Compound	System	Theory	Remark	ΔE_max of the proposed path (covered − clean surface, gas-phase reference) [eV]
reaction Cu(hfac)(vtms)* → Cu(hfac)* + vtms* on Al-terminated θ-CuAl2(001) precovered with 5.5 C2H5 per nm²	1.83 nm² cell, hfac: hexafluoroacetylacetonate, vtms: vinyltrimethylsilane, SiC5H12	RPBE//rev-vdW-DF2	the surface itself rearranges; no saddle was found on the path; it binds differently on the clean surface; the clean surface's value is doubtful	2.09
SiHCl3* dissociation to SiCl3* + H* on the (111) face of Si-terminated NiSi2 carrying 5.2 CH2CHCH2 per nm²	periodic surface cell of 1.15 square nanometres	r2SCAN+rVV10//rev-vdW-DF2	the same calculation in rev-vdW-DF2 missed its lab check on clean surfaces' barriers; the layer has a lower arrangement that the search missed; the surface itself rearranges; the search may have missed a lower arrangement of the layer; no saddle was found on the path; it binds differently on the clean surface	0.35